Calculated properties

At the r2SCAN+rVV10 level, the etch step (*Si)3Si• + CH3F(g) → (*Si)3SiF + CH3(g) (the dangling bond taking F from CH3F) on (111)-oriented silicon in which every top surface atom carries one H atom (cell area 1.15 nm²) shows a length of the new Si-F bond in the product of 1.62 Å. At the r2SCAN+rVV10 level, the etch step (*O)2SiF2 + HF(g) + NH3(g) → (*O)SiF3 + *OH + NH3(g) (HF breaking the Si-O back bond, with NH3 as the proton's relay; once the site has reacted with 1 HF) on α-cristobalite SiO2(101) with 4.9 F per nm² (1.63 nm² cell) shows a length of the new Si-F bond in the product of 1.57 Å and a length of the new O-H bond in the product of 0.96 Å.